At the DD-r2SCAN level, an Au-for-Mg substitution (Au_Mg) in periclase (magnesia) (charge-state-specific ground-state geometry) (remark: not checked against measurements) shows an elastic dipole P at charge -1, Fermi level at the valence band maximum, with Pij = P δij (positive for expansion of the host) of 16.4 eV. According to LAK on r2SCAN geometries, an H atom (neighbours Zn at 1.82 Å (which has 4 O), Zn at 1.82 Å (4 O); nearest O at 2.35 and 2.65 Å) at interstitial H (charge 0; as H on metal; nearest metals Zn at 1.8 Å, Zn at 1.8 Å, Zn at 2.9 Å, Zn at 3.1 Å and In at 3.6 Å) in In-Zn-O in the amorphous phase (In:Zn at. ratio 1:1) (remark: a learned potential made the glass; this form is never the stable one in HSE06) has a ¹H isotropic hyperfine coupling constant of 708 MHz, a principal ¹H hyperfine coupling constant of least magnitude of 706 MHz, a principal hyperfine parameter Aii of ¹H (second largest in magnitude) of 708 MHz and a ¹H A-tensor principal value (largest by absolute value) of 709 MHz. At the RPBE//r2SCAN+rVV10 level, a neutral P atom on C's site in H-covered diamond(001)-2×1 (lateral cell area of 1.01 nm²) (remark: r2SCAN+rVV10 missed its lab check; a carrier lies partly on the slab's underside; includes a rearrangement of the surface; its electronic state is in doubt) shows a layer-9-to-top-layer segregation energy, negative values favour segregation of -3.34 eV and a segregation energy from the ninth atomic layer to the top atomic layer, with that site's H gone to the gas as ½ H2 (negative if favourable) of -5.13 eV. At the r2SCAN+rVV10 level, the reaction Si-C + HF → Si-F + H-C of one molecule with one Si-C bond in organosilicate glass (SiCOH) with CH2 as a quarter of its bridges (modelled as Si32C16O48H32) (at one 1.86 Å bond picked for a low transition state, with the attacked Si bonded to 2 O and 2 C, and the leaving C to 2 H and 2 Si at angles of 105°, 106° and 126° to the bond, at the transition state) (remark: the glass is a bond-switching model) shows a Bader charge on the attacked Si atom of 3.05 e, a Bader effective charge of the departing C atom of -1.35 e, a net Bader charge on the reacting molecule's F of -0.82 e and a q_Bader(transferred H) of 0.37 e. According to B2GP-PLYP-D3(BJ)//ωB97X-D3(BJ), the gas-phase dissociative ionization e⁻ + Se(tBu)Cl → SeCl + tBu⁺ + 2 e⁻ (remark: not checked against measurements) has a reaction threshold energy from thermochemistry at 0 K of 9.24 eV. At the r2SCAN+rVV10 level, Si on the Zr sublattice at the 180° domain boundary on (010) in polar orthorhombic ZrO2 (Pca2_1, No. 29) (tetragonal mode preserved across the wall, polar layers in registry, charge state 0, defect at (0, 0, 0) in the nonpolar parent cell, one defect per 54 Å² of wall, wall motion with O remaining inside its cation tetrahedron) (remark: not checked against measurements; the defect partly reverses its neighbours; the wall slides freely from some places) shows an overall barrier to wall passage through the defect, lower-barrier direction of 0.967 eV and an overall migration barrier of the domain wall past the defect in the harder direction of 0.967 eV. At the r2SCAN level, an O atom (bonded to 2 Ga and 1 Zn; 3.03 Å from the defect) at an O vacancy (charge 0; the missing O was bonded to 1 In, 2 Ga and 1 Zn; nearest metals Ga at 1.5 Å, Ga at 1.7 Å, Zn at 2.2 Å, In at 2.4 Å and Ga at 3.5 Å) in amorphous InGaZnO4 (a-InGaZnO4) (remark: such values missed their lab check; a learned potential made the glass) shows a nuclear quadrupole coupling constant C_Q of ¹⁷O of 5.97 MHz and a η (EFG) of 0.61. According to ωB97M-V//ωB97X-D3(BJ), the O + Cl⁻ dissociation channel of gas-phase ClO⁻ (remark: not checked against measurements) has an energy of dissociation at 0 K of 1.39 eV. At the HSE06 level, a Si dangling bond (backed by two Si and one Ge, a centre of the Pb family) near the interface of SiO2 on Si0.5Ge0.5(001) pseudomorphic to Si (0.9 Å deep in Si0.5Ge0.5, measured from interface 1) (remark: one site in one model; this method failed its lab check on Si and SiC) shows a trap energy ET − Ev in Si0.5Ge0.5 band-edge reference, vertical transition 0 → -1 of 0.74 eV, an E(q = -1, geometry of q = 0) − E(q = -1, relaxed geometry) of 0.43 eV, a trap energy ET − Ev in Si0.5Ge0.5 band-edge reference, vertical transition -1 → 0 of -0.08 eV, an E(q = 0, geometry of q = -1) − E(q = 0, relaxed geometry) of 0.39 eV and an offset ΔQ of the potential energy minima in the configuration coordinate diagram, 0/-1 of 3.3 amu^½ Å. According to r2SCAN+rVV10, an anatase cell of 8 TiO2 units with 1 Al and 1 V occupying Ti positions (stress-free P2 structure, lowest-energy arrangement identified) (remark: not checked against measurements) has an O character of the VBM of 0.96, a V-projected weight of the conduction band edge of 0.74, a Ti-projected weight of the conduction band edge of 0.13 and an O-projected weight of the conduction band edge of 0.12. According to r2SCAN + dilute-defect thermodynamics, an Al-on-Re antisite (Al_Re) in ReAl6 (Cmcm) (remark: not checked against measurements) has an effective formation energy at 300 °C in the stoichiometric crystal of 1.25 eV, an apparent defect formation energy at 300 °C, 0.2 at.% excess Al of 0.00 eV and an apparent defect formation energy at 300 °C, 0.2 at.% excess Re of 3.19 eV. According to r2SCAN+rVV10, single Ta atom on freestanding 1H-MoTe2 monolayer with one Te vacancy in the top Te layer (relaxed adsorption configuration, approached from below) has a net Bader charge of Ta of 0.85 e, a Hirshfeld magnetic moment of Ta of 0.01 Bohr magnetons, a net spin moment of 1 Bohr magnetons, a r_min(Ta–Mo) of 2.56 Å and a r_min(Ta–Te) of 2.85 Å.